Calculated properties

compound; case; theory; remark; ¹⁷O quadrupole coupling constant (C_Q) [MHz]; ηQ
amorphous InGaZnO4 generated with a cooling rate of 3 K/ps; O atom (bonded to 2 In and 1 Ga at 1.81 to 2.12 Å), quenched sample no. 1, free of defects; r2SCAN; "such values missed their lab check; a learned potential made the glass"; 4.90; 0.36